Simulation summary

According to DFT-r2SCAN, rhombohedral KLaIn2Cl6 (space group R3, rhombohedral) has a heat of formation of -1.9 eV/atom. At the PET-OMat-S (machine-learned potential) level, triclinic La2Fe2SiGe3 (space group P-1, triclinic) shows a heat of formation of -0.6 eV/atom.